1. Ti4SiC2As (space group P-6m2, no. 187), neutral silicon monovacancy, 32-atom supercell: DFT (PBEsol) electronic density of states near the Fermi level (within about 0.4 eV) 0.549 states/eV per atom
2. Zr2TaSe2S3Te (space group Cm, no. 8): vdW-DF3-opt1 enthalpy of formation -1.28 eV atom⁻¹
3. PbO (space group Pnma, no. 62), two-dimensional structure, 2L: rev-vdW-DF2 ionization potential (IP) 4.82 eV
4. ordered Sn0.1Si0.9 (space group I-4, no. 82), neutral silicon monovacancy (site 2 of 3), 30-atom supercell, Sn-rich conditions: rVV10 (remark: doubtful: it includes the strain energy of another functional's geometry) formation energy 2.58 eV
5. MoTaS2Se2 (space group P-6m2, no. 187), neutral sulfur monovacancy, 24-site supercell, all Δμ = 0 relative to the elemental phases: PET-OMAD-S (machine-learned potential) (remark: doubtful: it includes the strain energy of another functional's geometry) formation energy 3.19 eV
6. Ca5Mg4Al (space group P4/mmm), (101) surface, 7.6 Å film: r2SCAN meta-GGA work function φ 2.92 eV
7. Fe3Ni (space group Pm-3n): r2SCAN meta-GGA electronic density of states near the Fermi level (within about 0.4 eV) 0.586 states/eV per atom, spin polarization near the Fermi level -56.94 %, highest spin magnetic moment among all atomic sites 2.840 μB
8. RhNi3, (100)-oriented slab, ~8 Å thick ({0001} of the parent hexagonal lattice), outermost Ni replaced by Pd: DFT-LDA net magnetization 0.46 μB/atom